Calculations on the (100) facet of SrPd2Sb (Pnma, no. 62) (7.8 Å thick film) with DFT-r2SCAN yield a DOS within ~0.2 eV of EF of 0.658 states/eV per atom.
Calculations on a neutral Pd-on-Mo antisite (next to 1 Mo and 11 Pd) in Mo3Pd13 (Amm2) (32-atom cell) with HISS yield a DOS within ~0.4 eV of EF of 0.537 states/eV per atom.
Calculations on neutral V_Ga (site 3 of 5) in InGa5PAs5 (Pm, no. 6) (24 atoms per supercell, pure elements as reference) with r²SCAN+D4 (remark: doubtful) yield an energy of formation of 3.8 eV.
With r²SCAN+rVV10, we obtain for Sn2PtS6 (C2/m, no. 12) (remark: doubtful: it includes the strain energy of another functional's geometry) a heat of formation of -0.6 eV/atom.
With MACE-MPA-0 (machine-learned potential), we obtain for a neutral Sn-on-Ni antisite (next to 6 Sn and 3 Y) in YNiSn (P31m) (27-atom cell, from the pure elements) an energy of formation of 2.0 eV.
With PET-OMat-S (machine-learned potential), we obtain for LaYGa2 (P4/mmm, no. 123) a heat of formation of -0.6 eV/atom.
Calculations on the (10-10) surface of YPt2Al (P63/mmc) (11.2 Å film) with DFT-r2SCAN yield an average nearest-neighbor distance of 2.637 Å, an extent of the slab's atomic coordinates along the surface normal of 9.688 Å and a shortest interatomic distance of 2.531 Å.
Calculations on the (11-20) facet of Ru2PtNi (R3m, no. 160) (5.3 Å thick film) with DFT-PBEsol yield a surface energy per unit area of 2.8 J/m^2.